DFT results

We ran r²SCAN+U on LiVSiO5 (Cmme) and found that its atomic volume is 11.1 Å3/atom.
When UNpF9 (P422) is calculated with r2SCAN, the atomic volume is 12.1 Å3/atom.
When LuMgAl (P-62m) (spin polarization neglected) is calculated with r2SCAN, the atomic volume is 22.4 Å3/atom.
When AgTcCl6 (R-3) is calculated with r²SCAN+rVV10, the atomic volume is 22.3 Å3/atom.
We ran r2SCAN on Na2Ti2TeO8 (C2/m) and found that its atomic volume is 12.9 Å3/atom.
We ran r²SCAN+rVV10 on InI2Br (C2/m) and found that its atomic volume is 42.6 Å3/atom.
When infinite-layer SrCuO2 (P4/mmm) is calculated with HSE06, the atomic volume is 13.2 Å3/atom.
We ran r2SCAN on Co2Si3 (P-4c2) and found that its atomic volume is 11.9 Å3/atom.